Calculated properties

Crystal; Symmetry; Case; Theory; Remark; Result
Ca₂Al₂O₅; Ima2; phosphorus on the oxygen site (PO) (site 3 of 3), 1 in 20; r2SCAN; -; ΔE_sub 7.43 eV
PtNi₅Al₆; Cmmm; (010) surface plane, 18.5 Å film; HSE06; doubtful: it includes the strain energy of another functional's geometry; surface energy σ 1.73 J/m2
Li₂RaGeSe₄; I4̄2m; -; LAK; doubtful: it includes the strain energy of another functional's geometry; enthalpy of formation -1.26 eV/atom
Hf₂Zr₂Zn₂In₅; Pm; -; r²SCAN+SOC; -; enthalpy of formation -0.33 eV/atom
Ca₂Pd₃Si; R3̄m; gallium on the silicon site (GaSi), 1 in 4; HSE06; -; ΔE_sub -0.01 eV
LiInSi₂O₆; C2/c; -; mBEEF; -; "calculated largest energy gap near the Fermi level 4.720 eV; calculated HOMO-LUMO energy gap ΔEHL 4.720 eV"
In₂Ga₄PAs₅; Cm; neutral arsenic vacancy (VAs) (site 3 of 5), 36-atom cell; PBEsol; doubtful; "total spin magnetic moment of the cell 0.209 Bohr magnetons; highest spin moment of any atom 0.014 Bohr magnetons"
ordered Ge₀.₄₃₇₅Si₀.₅₆₂₅; Cm; neutral silicon vacancy (VSi) (site 3 of 9), 48-atom cell, Si-rich; revTPSS; doubtful: it includes the strain energy of another functional's geometry; E_f 2.80 eV